Computed values

According to r2SCAN, Fe₂Ni₃Al in Cmcm has a volume of 11.4 Å³ per atom.
According to r2SCAN+rVV10, MgPTe₃ in R-3 has a volume of 30.0 Å³ per atom.
According to r2SCAN, Zn₈P₁₂ON₂₄ in P-43m has a volume of 11.5 Å³ per atom.
At the r2SCAN+rVV10 level, B₃AsO₆ in P2₁2₁2₁ shows a volume of 12.9 Å³ per atom.
According to HSE06, Ba₂GaZrO₅F in P4mm has a volume of 13.9 Å³ per atom.
At the PBE0 level, Ba₂₃Sr₆CuO₃₀ in P1 shows a volume of 20.2 Å³ per atom.
At the r2SCAN level, TlCu₂Te₂ in I4/mmm shows a volume of 25.1 Å³ per atom.
According to r2SCAN, PdPt₃Sn₄ in P-3m1 has a volume of 20.3 Å³ per atom.
At the r2SCAN level, Hf₈Ga₃Ge₁₁BiTe in Amm2 shows a volume of 18.6 Å³ per atom.
At the r2SCAN+rVV10 level, Bi₆CuZr₆S₁₉Cl₅ in Pmn2₁ shows a volume of 24.2 Å³ per atom.
According to r2SCAN+rVV10, Sr₂InSb₂F in P4₂/mcm has a volume of 29.6 Å³ per atom.
At the optB86b-vdW level, SrCu₂O₂ in I4₁/amd shows a volume of 14.6 Å³ per atom.